Calculations on Sc2SbSe (space group P63/mmc) with DFT (r2SCAN) yield a calculated E_g of 0.00 eV.
Calculations on Sc37Si30S7 (space group Cmm2) with DFT (r2SCAN) yield a crystal density of 3.25 g/cm³, an energy relative to competing phases of 44 meV atom⁻¹, an E_coh per atom of 5.25 eV atom⁻¹ and a density of states at the Fermi level of 0.49 per eV per atom.
Calculations on the (01-18) surface of PdTi2AsTe2 (space group R-3m) with DFT (r2SCAN) yield a specific surface energy of 0.31 J/m².
Calculations on the (10-12) surface plane of manganese aluminum silicide (MnAl2Si) (space group P63/mmc) with DFT (r2SCAN) yield a WF of 4.23 eV.
Calculations on Pt4AgSn5 (space group Cmcm) with DFT (r2SCAN) yield a mean atomic volume of 20.8 Å3/atom.
With r2SCAN+U, we obtain for manganese titanium oxide (MnTi3O8) (space group C2/m) a modulus of elasticity in shear of 45 GPa and a Young's modulus of 121 GPa.
Calculations on Ta6BCN (space group P312) with DFT (r2SCAN) yield a crystal density of 14.91 g/cm³, an energy relative to competing phases of 27 meV atom⁻¹, an E_coh per atom of 8.13 eV atom⁻¹ and a density of states at the Fermi level of 0.22 per eV per atom.
With DFT (r2SCAN), we obtain for a neutral missing B atom in RaBiO2(BO3) (space group P-62c) a ΔM_tot per vacancy of 1 μ_B.
With DFT (r2SCAN), we obtain for CsRbCa2HfNb2O10 (space group P21/c) a calculated minimum direct energy gap of 3.00 eV.
With r2SCAN, against HSE06's band edges, we obtain for a Si-on-P substitution in Be2Ge2AsP3 (space group C2) an ionization energy of the deepest defect level, measured from the nearer band edge of 0.25 eV, an acceptor charge transition level referenced to the VBM of 0.25 eV, a classical barrier for nonradiative carrier capture of 3.14 eV and a peak position of the acceptor luminescence band of 1.13 eV.
With DFT (r2SCAN), we obtain for cesium tantalum tungsten sulfide (CsTa2WS6) (space group P63/mcm) a net spin moment of 0.00 μ_B/atom.
Calculations on ThZrSb (space group P4/nmm) with DFT (r2SCAN) yield a bulk elastic modulus of 100 GPa.